Simulation summary

rMS-RPBEl run on Hf2ScN [P63/mmc] (remark: doubtful: it includes the strain energy of another functional's geometry) finished: formation enthalpy = -0.79 eV atom⁻¹
RPA@r²SCAN run on rhombohedral C3PbTi4 [R-3m] finished: formation enthalpy = -0.77 eV atom⁻¹
vdW-DF-C09 run on V6C3P [R3] (remark: doubtful: it includes the strain energy of another functional's geometry) finished: formation enthalpy = -0.51 eV atom⁻¹
TM run on Ru7RhNi2 [P3m1] (remark: doubtful: it includes the strain energy of another functional's geometry) finished: formation enthalpy = 0.07 eV atom⁻¹
SCAN run on InSeBr [P63mc] (remark: doubtful: it includes the strain energy of another functional's geometry) finished: formation enthalpy = -0.84 eV atom⁻¹
PBEsol run on tetragonal OSe2TeY [P4/nmm] finished: formation enthalpy = -1.59 eV atom⁻¹
PBEsol run on C15 Ir2Np finished: formation enthalpy = -0.30 eV atom⁻¹
MS1 run on Pb5BeS3Se3 [P3m1] (remark: doubtful: it includes the strain energy of another functional's geometry) finished: formation enthalpy = -0.37 eV atom⁻¹
optB86b-vdW run on tetragonal AuGaPdPt [P4mm] finished: formation enthalpy = -0.40 eV atom⁻¹
optB88-vdW run on tetragonal Co3CuPt4 [P4/mmm] (remark: doubtful: it includes the strain energy of another functional's geometry) finished: formation enthalpy = -0.09 eV atom⁻¹
r2SCAN run on tetragonal MnNi2V [I4/mmm] (remark: doubtful) finished: formation enthalpy = -0.22 eV atom⁻¹
PET-OMAD-S (machine-learned potential) run on Sn2SiGe2 [R3m] finished: formation enthalpy = 0.10 eV atom⁻¹
SCAN+rVV10 run on KZnCl3 [Pm-3m] finished: formation enthalpy = -1.71 eV atom⁻¹
r2SCAN run on rhombohedral O6Pb2PtZn [R3], R3 atomic arrangement with 47% mixed pairs (remark: doubtful: it includes the strain energy of another functional's geometry) finished: formation enthalpy = -1.03 eV atom⁻¹
rMS-RPBEl run on orthorhombic AlRu3Ti4 [Pmmm] (remark: doubtful: it includes the strain energy of another functional's geometry) finished: formation enthalpy = -0.67 eV atom⁻¹
HSE06 run on rhombohedral C4Hf3NZr2 [R3m] (remark: doubtful: it includes the strain energy of another functional's geometry) finished: formation enthalpy = -1.24 eV atom⁻¹
r2SCAN run on orthorhombic Co5Fe6Ni [Immm] finished: formation enthalpy = -0.19 eV atom⁻¹
PBEsol+SOC run on Be8HfTi3 [Fmmm] finished: formation enthalpy = -0.14 eV atom⁻¹
PET-OMat-S (machine-learned potential) run on trigonal Co8NiPt [P3m1] finished: formation enthalpy = 0.02 eV atom⁻¹
LDA run on tetragonal ordered Sr0.8Ca0.2O [I4/m] (remark: doubtful: it includes the strain energy of another functional's geometry) finished: formation enthalpy = -3.08 eV atom⁻¹
TM run on cubic Ga7Pd3 [Im-3m] finished: formation enthalpy = -0.42 eV atom⁻¹
PBEsol run on double perovskite FeMoO6Sr2 [I4/m] finished: formation enthalpy = -2.42 eV atom⁻¹
LDA run on Hf5Ir [C2/m] finished: formation enthalpy = -0.33 eV atom⁻¹
SevenNet-l3i5 (machine-learned potential) run on GeBi2Se2Te2 [R-3m] (remark: doubtful: it relaxed to a cell whose proportions differ from the given one's by over 8%) finished: formation enthalpy = -0.07 eV atom⁻¹
MS-B86bl run on orthorhombic CuMnSc2Si4 [Amm2] (remark: doubtful: it includes the strain energy of another functional's geometry) finished: formation enthalpy = -0.41 eV atom⁻¹
PBEsol run on trigonal ordered Hf1.5Ti0.5CO [P-3m1] finished: formation enthalpy = -1.80 eV atom⁻¹
SCAN run on Nb6GaSn [Pm-3] finished: formation enthalpy = -0.24 eV atom⁻¹
rev-vdW-DF2 run on Ti5Ir3Ga2 [P3m1] (remark: doubtful: it includes the strain energy of another functional's geometry) finished: formation enthalpy = -0.35 eV atom⁻¹
LDA run on trigonal As4Cu2Mg2Sr3 [P-3m1] (remark: doubtful: it includes the strain energy of another functional's geometry) finished: formation enthalpy = -0.88 eV atom⁻¹
OFR2 run on tetragonal Cr5In2Ti [P-4m2] finished: formation enthalpy = 0.33 eV atom⁻¹
TM run on orthorhombic Ga2LaMg5 [Immm] (remark: doubtful: it includes the strain energy of another functional's geometry) finished: formation enthalpy = -0.26 eV atom⁻¹
LDA run on orthorhombic TeV [Cmcm] (remark: doubtful: it includes the strain energy of another functional's geometry) finished: formation enthalpy = -0.14 eV atom⁻¹